Simulation summary

MoRu3Si4 [R3] by HSE -> E_f -0.67 eV per atom
tetragonal Mg2CdZnSe4 [No. 115], (110) biaxial strain, ε∥ = +2%, ε⊥ = 0 by r2SCANh -> computed minimum direct band gap 2.582 eV
hexagonal Ti6Ga2C [No. 189] by MACE-MPA-0 (machine-learned potential) (remark: without LO-TO splitting) -> highest optical phonon frequency at Γ 240 cm^-1
akimotoite (MgSiO3) [No. 148], +4.5% strain along [0001], no Poisson relaxation by HSE06+BSE -> n(589 nm) with excitonic effects 1.783 [experiment: unstrained MgSiO3 (clinoenstatite): refractive index = 1.66 (at 589 nm, single value)]
Ag2GaBSe3S [P1] by r²SCAN -> mean Se NN distance 2.085 Å
Ca3AlO [Pm-3m] by SOGGA -> cell volume per atom 21.9 Å3/atom
A15 Mo3Si [No. 223] by HISS (remark: without LO-TO splitting) -> highest optical phonon frequency at Γ 358 cm^-1
cubic BaY2O4 [No. 227] by LAK -> cell volume per atom 18.1 Å3/atom
MoP2 [C2/m], -3% biaxial strain in the (001) plane by r2SCAN+D3(BJ) -> cell volume per atom 13.8 Å3/atom
tetragonal Pb3Zn2Te5 [No. 119] by r²SCAN -> E_f -0.32 eV per atom
Be [P63/mmc], +1.8% shear strain between [0001] and [11-20] by SCAN+rVV10 -> density of states within about 0.2 eV of the Fermi energy 0.063 states/eV per atom, isotropically averaged Drude plasma energy 5.818 eV, direction-averaged ρλ 19.34 10⁻¹⁶ Ω m², E_strain 1.433 meV atom⁻¹, τ_shear 3.243 GPa
tetragonal TiAl2Si [No. 139] by HSE -> computed bandgap energy 0.00 eV